ordered Ga₀.₅Al₀.₅N (P3m1, #156)
functional: PBE+D3(BJ)
average volume per atom: 11.0 A^3/atom

ordered FeSe₀.₅S₀.₅, nanosheet
functional: PBEsol
avg. NN distance rNN: 2.175 Å
vertical distance between the top and bottom atoms: 2.786 Å
lattice constant a: 5.065 Å
b-axis lattice constant: 5.069 Å
mean separation ⟨d⟩ between sulfur and its 4 closest neighbors: 2.140 Å
mean separation ⟨d⟩ between selenium and its 4 closest neighbors: 2.281 Å